DFT results

non-crystalline InGaZnO₄, H atom (of a hydroxyl; nearest O at 0.990 and 1.62 Å; its O has Zn at 1.98 Å (which has 4 O), In at 2.32 Å (6 O), In at 2.37 Å (7 O)) at interstitial H (charge -1; as a hydroxyl; nearest metals In at 2.6 Å, Zn at 2.6 Å, Ga at 2.7 Å, In at 2.7 Å and In at 2.7 Å) by LAK on r2SCAN geometries (remark: such values missed their lab check, which had only other elements; a learned potential made the glass; metals trap two of the electrons, and in HSE06 such forms are almost never as stable as charge +1) → quadrupolar coupling C_Q(²H) 0.206 MHz, quadrupolar asymmetry 0.05